First-principles data

Na2CeP2 (space group P-3m1), temperature: 600, doping: 21 by a constant relaxation time in r2SCAN with spin-orbit coupling -> thermoelectric power for 10²¹ electrons/cm³ at 600 K assuming a constant relaxation time -377 μV/K, CRTA Seebeck coefficient α at a p-type doping level of 10²¹ cm⁻³ and 600 K 224 μV/K
CsCaAlTe3 (space group Cmcm) by r2SCAN+rVV10 -> calculated lowest direct bandgap 1.66 eV
RbDy2CuSe4 (space group Cmcm) by DFT-HSE06 (remark: 4f levels left out) -> calculated band gap 1.73 eV
Sr3SnS4 (space group R3m) by G₀W₀@r2SCAN (with r2SCAN's spin-orbit coupling added) -> calculated G0W0+SOC direct band gap 1.92 eV, calculated G₀W₀+SOC gap difference E_g(direct) − E_g(fundamental) 0.00 eV
Hg3(BO3)2 (space group R-3c) by DFT-r2SCAN -> largest principal effective mass of holes 8.08 m_0, splitting between the top two valence bands at the VBM 0.12 eV, minimum CB to CB+1 separation ΔE_min around the CBM 1.53 eV, minimum VB1–VB2 splitting over states near the VBM 0.00 eV, absolute CBM offset between spin channels 0.00 eV, magnitude of the exchange splitting of the valence band edge 0.00 eV
half-Heusler MgAuSn by PBEsol, harmonic -> softest optical mode frequency at q = 0 in GGA-PBEsol (negative if unstable) 132 cm⁻¹, GGA-PBEsol frequency of the top Gamma-point phonon excluding the LO shift 210 cm⁻¹, PBEsol frequency of the softest cell-doubling mode (negative values denote imaginary modes) 48 cm⁻¹, GGA-PBEsol frequency of the leading phonon instability (negative, 0 if absent) 0 cm⁻¹, maximum phonon frequency (PBEsol) 223 cm⁻¹, average phonon frequency (PBEsol) 136 cm⁻¹
RbNaSn2P2 (space group P-3m1) by r2SCAN with independent particles and HSE06's gap -> difference in optical absorption threshold between polarizations 0.85 eV
CsSrHTe (space group P-6m2) by DFT-r2SCAN -> formation energy -1.09 eV per atom
AlPO4 (space group Cc) by DFT-HSE06 -> calculated band gap 7.61 eV; vs experiment: AlPO4 (phase not stated): optical gap 8.1 eV
Mg2PtCu (space group Fm-3m), wavelength: 532, thickness: 10 by PBEsol, from the optical spectrum -> ω_p,intra 7.61 eV
Li5TlB4 (space group Pmm2) by a learned potential, on a structure that the potential relaxed and DFT didn't -> MLIP-relaxed volume (no DFT relaxation) 12.69 A^3/atom, ΔE_f with both energy and relaxation from an ML potential instead of DFT -0.189 eV per atom, machine-learned force field energy above the hull of competing phases (MLFF-optimised geometry, not optimised by DFT) 64 meV/atom
CaBe2Cl6 (space group Cm) by r2SCAN+rVV10 -> formation energy -1.94 eV per atom
La2EuAl2O7 (space group I4/mmm) by DFT-r2SCAN (remark: the magnetic order is undecided) -> highest magnetic moment on any atom 6.71 Bohr magnetons, magnetization 0.55 T, abs(P(E_F)) 88 %, energy of the lowest non-ferromagnetic order relative to the ferromagnetic state 0.0 meV per magnetic atom
RbMgCl3 (space group P6_3/mmc) by time-dependent LDA -> position of the main maximum of −Im(1/ε) in TD-DFT 21.9 eV
GaSbO4 (space group P21212), gap: HSE06, wavelength: 532, thickness: 500 by r2SCAN with independent particles and HSE06's gap, at long wavelengths -> index of refraction n(λ → ∞) at the independent-particle level 1.96, zero-frequency birefringence at the independent-particle level 0.038
PtAsS (space group P213), wavelength: 633, thickness: 200 by DFT-PBEsol -> lowest principal plasma energy 3.38 eV, spectral reflectance at 633 nm 34 %, plasmonic figure of merit −ε′/ε″ at 633 nm 0.00, L* value 70, CIELAB a* -6, color coordinate b* -2
La2O2Te (space group P-3m1) by r2SCAN+rVV10 -> mass per unit volume 6.49 g cm⁻³, atomization energy per atom 6.56 eV per atom
In3AsSe3 (space group Pmm2) by DFT-r2SCAN -> mass per unit volume 5.18 g cm⁻³, decomposition energy ΔE_d (compound minus competing phases) 13 meV/atom, atomization energy per atom 3.11 eV per atom
Na5VS4Cl2 (space group Amm2) by r2SCAN+rVV10 -> calculated band gap 1.65 eV
Na2Sb5 (space group P4/mbm) by a learned potential, which relaxed it where DFT didn't -> equilibrium volume predicted by a machine-learned interatomic potential 26.00 A^3/atom, E_form (relaxed and evaluated with an ML potential) -0.122 eV per atom, MLIP E_hull (MLIP-relaxed structure) 108 meV/atom
RbAuCl3 (space group C2/m) by DFT-r2SCAN -> effective mass of electrons 0.29 m_0
TiTaAl6 (space group P4/mmm) by DFT-r2SCAN -> calculated band gap 0.00 eV
Re3SnAs6 (space group R-3m) by r2SCAN+rVV10 -> formation energy -0.09 eV per atom
NaCaTi2SiO6(PO4) (space group C2) by G₀W₀@r2SCAN -> lowest direct r2SCAN+G0W0 bandgap 5.43 eV, energy difference between the lowest direct and fundamental quasiparticle gaps (G₀W₀, r²SCAN starting point) 0.06 eV
Co2Ni2CuBe2 (space group I4/mmm) by DFT-r2SCAN -> formation energy -0.11 eV per atom
farringtonite Mg3(PO4)2 (space group P2_1/c) by r2SCAN, of the electrons alone, at long wavelengths -> index of refraction (n) 1.546, birefringence magnitude 0.015; vs experiment: refractive index 1.544 (farringtonite, at 589 nm, middle principal value)
NiSeS (space group P2_13) by DFT-r2SCAN -> formation energy -0.36 eV per atom
PdPtSi (space group I-4m2) by PBEsol with the coupling to phonons -> electronic heat capacity coefficient γ_el 2.73 mJ/(mol K²)
InTa2S4 (space group Cm) by r2SCAN with spin-orbit coupling -> average spin splitting at the Fermi level (r2SCAN) 148 meV
Na2SrPb2Te4 (space group R-3m) by DFT-r2SCAN -> ε(0) 32.3
CaGa2I4 (space group Cmmm) by r2SCAN+rVV10 -> calculated lowest direct bandgap 1.67 eV
BaBr2 (space group P-6) by DD-RSH-CAM with spin-orbit coupling -> calculated band gap 6.10 eV